Calculated properties

Mo(110)/m-HfO2(010)/Mo(110) stack with 5.6 extra O atoms per nm², Mo atom (bonded to 13 Mo at 2.55 to 3.23 Å; 2.2 Å into the electrode from the electrode's outer plane) in a stack by PBEsol ΔSCF on r2SCAN geometries (remark: atoms' shifts narrowly missed their lab check; one small model of the interface) -> Fermi-level-referenced Mo 3d5/2 binding energy (calibrated with one measured line) 228.12 eV, shift in Mo 3d binding energy from its average over the electrode's interior molybdenum atoms -0.07 eV, initial-state Mo 3d binding-energy shift with respect to the average line position in the electrode interior -0.10 eV, Mo 3d final-state shift (screening part only) relative to the electrode-interior mean 0.03 eV